compound & case & functional & remark & quadrupole coupling C_Q of ¹⁷O [MHz] \\
\hline
amorphous mixed oxide of indium, gallium and zinc in the atomic proportions 4:1:1 & O atom (bonded to 2 In and 1 Ga; 3.91 Å from the defect) at an O vacancy holding two H (charge +2; as one H on metal and a hydroxyl; the missing O was bonded to 4 In; nearest metals In at 2.1 Å, In at 2.2 Å, In at 2.3 Å, In at 2.7 Å and In at 3.6 Å) & HSE06 on r2SCAN geometries & such values missed their lab check; a learned potential made the glass; includes a lasting rearrangement of the glass & 3.96 \\
amorphous mixed oxide of indium, gallium and zinc in the atomic proportions 1:3:6 & O atom (bonded to 1 In, 1 Ga and 2 Zn at 1.86 to 2.35 Å), no defects, quench #1 & r2SCAN with semicore states & such values missed their lab check; a learned potential made the glass & -2.88 \\
amorphous In-Ga-Zn oxide (In:Ga:Zn = 5:1:3) & O atom (bonded to 2 In and 1 Zn at 2.05 to 2.16 Å), defect-free, quenched sample 1 & LAK on r2SCAN geometries & such values missed their lab check; a learned potential made the glass; the sign means little, as η is near 1 & 3.74 \\
amorphous mixed oxide of indium, gallium and zinc in the atomic proportions 3:1:2 & O atom (bonded to 2 In, 1 Ga and 1 Zn at 1.93 to 2.20 Å), no defects, quench #7 & LAK on r2SCAN geometries & such values missed their lab check; a learned potential made the glass & 1.01 \\
amorphous InGaZnO4 & O atom (bonded to 1 In, 2 Ga and 1 Zn; 3.49 Å from the defect) at interstitial H (charge -1; as H on metal; nearest metals Zn at 1.6 Å, In at 2.0 Å, Zn at 2.5 Å, Zn at 2.5 Å and Ga at 3.0 Å) & LAK on r2SCAN geometries & such values missed their lab check; a learned potential made the glass; usually not the lowest form at this charge & -3.18 \\
amorphous mixed oxide of indium, gallium and zinc in the atomic proportions 2:1:2 & O atom (bonded to 2 In, 1 Ga and 1 Zn at 1.84 to 2.30 Å), no defects, quench #4 & HSE06 on r2SCAN geometries & such values missed their lab check; a learned potential made the glass & -3.55 \\
amorphous mixed oxide of indium, gallium and zinc in the atomic proportions 1:2:1 & O atom (bonded to 2 Ga and 1 Zn; 2.88 Å from the defect) at an O vacancy holding one H (charge +1; as H on metal; the missing O was bonded to 1 In, 1 Ga and 1 Zn; nearest metals Ga at 1.7 Å, Zn at 1.9 Å, In at 2.9 Å, Zn at 3.5 Å and Ga at 3.5 Å) & LAK on r2SCAN geometries & such values missed their lab check; a learned potential made the glass; includes a lasting rearrangement of the glass & 4.45 \\
amorphous mixed oxide of indium, gallium and zinc in the atomic proportions 2:3:1 & O atom (bonded to 2 Ga and 2 Zn at 1.88 to 2.12 Å), no defects, quench #1 & r2SCAN with semicore states & such values missed their lab check; a learned potential made the glass & -3.06 \\